| Crystal | Symmetry | Case | Method | Remark | Result |
|---|---|---|---|---|---|
| K4B10O15(OH)4 | C2/c | (100) facet, top layer H, then a half layer of O, B, K, a half layer of O, O and O | DFT-r2SCAN | - | half the trace of the surface stress tensor (tensile positive) 0.2 N/m |
| huanzalaite (magnesium tungsten oxide) | - | magnesium-on-tungsten antisite | r²SCAN with HSE06 band edges | - | (4+/3+) defect level above the top of the valence band 0.85 eV; (4+/3+) defect level below the bottom of the conduction band 4.00 eV; (3+/+) defect level above the top of the valence band 0.97 eV; (3+/+) defect level below the bottom of the conduction band 3.88 eV; (+/0) defect level above the top of the valence band 1.55 eV; (+/0) defect level below the bottom of the conduction band 3.30 eV |
| α-quartz SiO2 | P3221 | As on Si's site next to C on O's site | DFT-HSE06 | As_Si–C_O can rearrange into a lower defect | pairing energy for (As_Si-C_O) (q = 0) formed from As_Si (q = 0) + C_O (q = 0) (positive means attraction) 3.34 eV; pairing energy for (As_Si-C_O) (q = -1) formed from As_Si (q = -1) + C_O (q = 0) (positive means attraction) 2.41 eV |
| LiNbO3-type zinc tin trioxide | - | fluorine replacing oxygen, in the growth that favours it most | r²SCAN with HSE06 band edges | - | charge-state +1 formation energy (EF at the VB maximum) -2.63 eV; charge-state 0 formation energy (EF at the VB maximum) 0.50 eV |
| MnGeCl4 | C2/m | - | r²SCAN+U+rVV10 | - | hull distance 48 meV atom⁻¹; crystallographic density Dx 3.09 g/cm^3 |
| GaAs | F-43m | Si migration by the interstitial mechanism, zinc-blende, charge 0 | DFT-HSE06 | - | three-dimensional migration energy 0.75 eV |
| Bi10Se3 | R-3m | - | r²SCAN+rVV10 | - | heat of formation -0.2 eV/atom |
| CuAu-type In0.5Ga0.5P | - | interstitial hydrogen atom, in the growth that favours it most | r²SCAN with HSE06 band edges | - | defect formation energy at mid-gap 1.90 eV |
| RuAsTe | P21/c | (010) facet, top layer As, then Te | DFT-r2SCAN | - | empty surface state depth below EC 0.43 eV; half the trace of the surface stress tensor (tensile positive) 0.5 N/m |
| rutile germanium oxide | P42/mnm | Fe_i diffusion, charge state +3, unpaired electrons: 1 | DFT-r2SCAN | By the program's test, r2SCAN's top is a crossing of two electronic states, and not a smooth saddle; If the spin changes on the way, to 3 unpaired electrons, the barrier in r2SCAN in the smaller cell could be as low as 1.03 eV; If the spin changes on the way, to 5 unpaired electrons, the barrier in r2SCAN could be as low as 0.42 eV; In HSE06 the form with 5 unpaired electrons is 0.19 eV lower, and its own barrier is 0.32 eV | migration energy barrier along the [0 0 1] direction 1.58 eV |
| CaAgBi | P63mc | lanthanum replacing calcium | DFT-HSE06 | - | (+/0) defect level above the top of the valence band 0.13 eV; (+/0) defect level below the bottom of the conduction band 0.00 eV |
| rutile stannic oxide | P42/mnm | zinc–antimony complex (Zn_Sn–Sb_Sn) | DFT-r2SCAN | - | (0/−) defect level above the top of the valence band 0.24 eV |